First-principles data

tetragonal Pd4 Si4 Sr1 (space group I4/m) | r²SCAN | reflectance at 450 nm 54 % | reflectance at 550 nm 49 % | reflectance at 633 nm 46 % | reflectance at 650 nm 46 %
tetragonal Pr1 Zn11 (space group I4_1/amd) | r²SCAN | interband imaginary permittivity ε″ at 3 eV 20 | interband imaginary permittivity ε″ at 5 eV 4.8
triclinic Ba3 Bi2 F12 (space group P1) | r²SCAN | average QTAIM atomic volume of Ba 24.0 Å3 | average QTAIM atomic volume of Bi 18.1 Å3 | average QTAIM atomic volume of F 14.8 Å3
rhombohedral Ni1 Rh3 Y2 (space group R-3m) | r²SCAN | mean atomic volume 16.9 Å3/atom
monoclinic Cl6 Cs2 Na1 Rb3 (space group C2/m) | HSE | theoretical direct band gap 6.15 eV | theoretical E_gap with SO coupling 6.11 eV
tetragonal Au1 Mn1 Ni2 (space group I4/mmm) | r²SCAN | theoretical E_g 0.00 eV
orthorhombic Ca1 Rh6 Y5 (space group Immm) | r²SCAN | Y 4d electron count per atom (filled states) 2.0 | centre of gravity of the occupied Y 4d states with respect to the Fermi energy -2.44 eV | Rh 4d electron count per atom (filled states) 8.5 | centre of gravity of the occupied Rh 4d states with respect to the Fermi energy -2.31 eV
rhombohedral Mo1 Ta2 W4 (space group R-3m) | r²SCAN | shear modulus μ 124 GPa | modulus of elasticity in tension 324 GPa | lateral contraction ratio ν 0.31 | calculated density 17.3 g/cm3 | bulk modulus B 279 GPa | universal anisotropic index 0.17
orthorhombic P1 Rh2 Y1 (space group Cmcm) | r²SCAN (remark: metallic, and in good metals electrons carry most of the heat) | B/G 2.45 | v_l 5.68 km/s | transverse sound velocity 2.92 km/s | average speed of sound 3.27 km/s | Debye temperature θ_D 379 K | minimum lattice thermal conductivity κ_min 0.97 W/m-K
EuAl4 (space group I4/mmm) | r²SCAN | absorption cross section per particle volume (C_abs/V) for a small sphere immersed in water, 400 to 700 nm 9.3 μm²/μm³ | absorption cross section per particle volume (C_abs/V) for a small sphere immersed in water, 700 to 1350 nm 4.5 μm²/μm³
Ti3Ni2Ga3 (space group P-62m) | r²SCAN | L* (CIELAB colour) 80 | CIELAB a* 2 | b* 2 | CIELAB chroma C* 3
tetragonal Ir3 Mg1 V2 (space group P4/mmm) | r²SCAN | absolute value of the spin moment μ_S at the V site (SOC included) 0.79 μ_B
Ba4Sn2O (space group P21/m) | r²SCAN | ω_p 0.54 eV | rms Fermi velocity ⟨v_F²⟩^(1/2) 1.98 ×10⁵ m/s | ρλ 363 ×10⁻¹⁶ Ω m² | lowest plasma frequency ω_p 0.42 eV | plasma frequency along the direction where it is highest 0.65 eV | ρ × λ (best axis) 263 ×10⁻¹⁶ Ω m²
orthorhombic Ga1 N1 O1 Zn1 (space group Pmc2_1) | r²SCAN + spin-orbit coupling | SOC-induced valence-band spin splitting 0.00 meV | energy separation of the spin-split conduction bands 0.00 meV
C11H11BrO2 (space group P-1) | r²SCAN+rVV10 | electric field gradient (EFG) V_zz at bromine nuclei 69.6 ×10²¹ V/m² | η_Q(Br) 0.00 | magnitude of C_Q(Br) 519 MHz | highest Br NQR frequency 260 MHz
monoclinic As3 K3 Sn1 (space group Cm) | r²SCAN+rVV10 | average QTAIM atomic volume of K 23.3 Å3 | average QTAIM atomic volume of Sn 33.4 Å3 | average QTAIM atomic volume of As 37.6 Å3
CsLiSrBr4 (space group P21/m) | r²SCAN+rVV10 | b-axis hole effective mass 0.51 m₀ | effective mass of holes at 5° to the a-axis 7.2 m₀ | m_h at 5° to the (001) plane normal 19 m₀
monoclinic Au2 Na1 Rb3 Sb2 (space group Pm) | r²SCAN+rVV10 | electron DOS mass m_de 0.42 m₀ | effective density of states for electrons at room temperature 6.9e+18 cm^-3 | E_CB2 − E_CB1 0.78 eV | hole eff. mass 2.2 m₀ | hole DOS mass m_dh 4.1 m₀ | hole effective density of states (Nv) at room temperature 2.1e+20 cm^-3
rhombohedral In1 Mn2 O6 Pa1 (space group R3) | HSE | theoretical direct band gap 3.87 eV | theoretical E_gap with SO coupling 3.62 eV
orthorhombic F6 In1 Tl1 Zn1 (space group Imma) | r²SCAN shifted to the HSE06 gap | refractive index at 589 nm for light polarized along a 1.55 | refractive index along the b axis at 589 nm 1.55 | index of refraction for c-polarized light (589 nm) 1.54
tetragonal Cu4 Si6 Zr3 (space group I4/mmm) | r²SCAN | mean Bader effective charge Q_B of Zr 1.51 e | mean Bader effective charge Q_B of Cu -0.29 e | mean Bader effective charge Q_B of Si -0.56 e
La2FeGa2Ge4 (space group I4/mmm) | r²SCAN | Ge 4p electron count per atom (filled states) 2.6 | centre of gravity of the occupied Ge 4p states with respect to the Fermi energy -3.41 eV
tetragonal Li2 Nb1 S4 Tl1 (space group I-42m) | r²SCAN + spin-orbit coupling | E_g (r2SCAN+SOC) 1.93 eV
NH4(HBr)Br (space group Imm2) | r²SCAN+rVV10 | theoretical direct band gap 5.06 eV